Calculated properties

compound  symmetry  case  theory  remark  result
gaseous GaPh  -  name: phenylgallium  ωB97M-V//ωB97X-D3(BJ)  not checked against measurements  adiabatic ionization potential 7.66 eV
adsorbate layer of CH3O on Mo5Si3(110) with Si termination  -  1.01 nm² of surface per periodic cell  r²SCAN+rVV10//rev-vdW-DF2  not checked against measurements; the surface itself rearranges; at best metastable in rev-vdW-DF2  adsorbate formation energy, averaged over all adsorbates at 11.9/nm², with respect to CH4(g), H2O(g) and H2(g) 0.81 eV
Ti impurity at the (10-12) symmetric tilt boundary with [1-210] tilt axis in hexagonal close-packed Ru  -  solute concentration at the boundary of 1 atom/0.69 nm²  DFT-PBEsol  only its sign in r2SCAN was checked against measurements  Δ(2γ_int) per solute atom in the Rice-Wang model, solute in the as-cleaved position (negative = embrittling) -0.07 eV
TiN(111), with a full layer of O in the places of the next N, and H on one O in three  -  reaction O-H* + Hf(NO3)4 → O-Hf(NO3)3* + HNO3, 0.93 nm² cell  r²SCAN+rVV10  not checked against measurements  reaction energy from the separated reactants to the separated products -0.74 eV; reaction energy including product desorption, relative to the separated reactants, with the surface annealed -0.85 eV
Si(100)-(2×1) with one OH and one H coadsorbed on each dimer in a non-alternating arrangement along the row  -  N atom (in C8H25N4Zr; bonded to H, 2 C and Zr; donating an H bond to O) of reacted Zr(NMe2)4 (turned into C8H25N4Zr (with H from the slab, on O)), adsorption density 0.85 nm⁻²  HSE06 ΔSCF on r²SCAN+rVV10 geometries  not checked against measurements; other products may be lower  N 1s binding energy shift with respect to N bound to 2 C and one Zr in gas-phase TDMAZr 1.52 eV
4H-SiC  -  migration of the Ga_Si–V_Si pair, path: the lowest for long-range travel within one plane, charge -1  DFT (r2SCAN)  a rival form or path lies close; the pair may not be bound; the supercell may bias an open shell's anisotropy; not checked against measurements  migration energy Em at ΔV/V0 = -1.5% (hydrostatic) 5.041 eV; migration energy Em at ΔV/V0 = +1.5% (hydrostatic) 4.582 eV; diffusion barrier at -2% equibiaxial strain in the (001) plane 5.479 eV; diffusion barrier at +2% equibiaxial strain in the (001) plane 4.278 eV; activation energy for migration in the most favorable orientation, uniaxially stressed along [100] to -1% strain 4.974 eV; activation energy for migration in the most favorable orientation, uniaxially stressed along [100] to +1% strain 4.716 eV
gaseous Ru(C12H12) (C12H12 has SMILES c1c[cH-]c(CCc2ccc[cH-]2)c1)  -  from the crystal with space group Pbca, 8 formula units per primitive cell, hypothetical packing copied from the Fe analogue  rev-vdW-DF2  -  dipole moment 1.18 D; average Ru-C bond distance 2.175 Å
InGaZnO4  P2/m  Zn on Ga's site next to interstitial H, Ga and Zn ordered in rows, charge +1, spin 1/2, about C1 symmetry, nucleus: Zn with 5 O at 1.93 to 2.17 Å, part of the defect, 2.06 Å from the atom with the most spin  r²SCAN on HSE06 geometries  the isotropic part lacks core polarization  isotropic part of the zinc-67 hyperfine coupling -12.6 MHz; ⁶⁷Zn anisotropic hyperfine constant b (A∥ = a + 2b) -1.09 MHz